[PBEsol + Landauer transport] Mn at the Σ5 CSL twist boundary on the (001) plane of fcc Ir, substitutional solute on the Ir site, 1.35 atoms nm⁻² (remark: the same calculation in r2SCAN missed its lab check on pure metals' clean boundaries; what a magnetic solute adds depends strongly on the functional; may not be converged): spin-up channel area-specific resistance = 1.28 fΩ m², spin-down channel area-specific resistance = 1.34 fΩ m²